Computed values

r2SCAN+rVV10 gives a free-standing (001) slab of polar orthorhombic (Pca21) Hf0.5Zr0.5O2 with 7 cation layers (polar c axis, alternating Hf/Zr layers, bare surfaces named for the polarization before relaxation) (remark: not checked against measurements; the film left that phase as it relaxed, and what it became depends on the search) an effective coordination number (ECoN) of cation layer 2 from the positive polar face of 6.3 and an effective coordination number (ECoN) of cation layer 3 from the positive polar face of 6.6.